Compound, Functional, Remark, Areal carrier density [10¹²/cm²], Average ΦB [eV], min. buckling of a nitride atomic layer [angstrom], Depth of the confined electron gas [angstrom], Energy spacing of the quantised sub-bands [eV]
"Zr-capped stack of 13 AlN planes on GaN (strain +0%, channel plane no. 2 containing In)", PBE, planes in order from the GaN, 43.4, 1.32, 0.57, 3.65, 0.884
"−2.4%-strained heterostructure on GaN with the barrier sequence (AlN)_13(GaN)_1, a top contact of TiC and In incorporated in channel plane 2", DFT (PBEsol), planes in order from the GaN, 17.6, 2.40, 0.60, 3.63, 1.06
"−1%-strained heterostructure on GaN with the barrier sequence (AlN)_11(GaN)_2, a top contact of NbN and In incorporated in channel plane 2", LDA, planes in order from the GaN, 33.2, 1.80, 0.56, 3.40, 0.977
"Hf on nitride planes Al·Al·Al·Al·Al·Al·Al·Al·Al·Al·Al·Al·Al·Al on GaN at −2.4% strain, In in channel plane 3", DFT (PBEsol), planes in order from the GaN, 36.0, 1.66, 0.59, 5.66, 1.22
"TiN on nitride planes Al·Al·Al·Al·Al·Al·Al·Ga·Ga·Ga·Ga on GaN at −1% strain, In in channel plane 3", PBE, planes in order from the GaN, 13.5, 1.67, 0.59, 5.95, 1.02
"TaC on eight Al–N bilayers on GaN at a strain of +0%, with In incorporated in channel plane 2", LDA, planes in order from the GaN, 6.58, 2.18, 0.55, 3.56, 0.802
NbC/(AlN)_11/GaN structure at ε = +0% with In in atomic plane 5 of the channel, LDA, planes in order from the GaN, 21.0, 2.13, 0.55, 9.49, 0.862